Formula & Symmetry & Case & Functional & Remark & Result \\
\hline
YMg$_4$Ga$_2$ & P4$_2$/mnm & - & RPBE & - & E$_{ad}$ of N using RPBE -1.07 eV \\
Sc$_5$Rh$_2$Al$_4$ & Pbam & (130) surface & r2SCAN & - & work function 3.90 eV \\
La$_3$CrSi$_6$O$_{18}$ & P312 & - & r2SCAN & the magnetic order is undecided & largest local moment 2.52 Bohr magnetons; magnetisation μ$_{0M}$ 0.09 T; magnetic energy difference ΔE = E$_{other}$ − E$_{FM}$ (lowest-energy other order) 0.0 meV per magnetic atom \\
BaNi$_5$B$_2$ & Immm & (103) surface, nonmagnetic calculation & r2SCAN & - & surface formation energy 1.29 J m-2 \\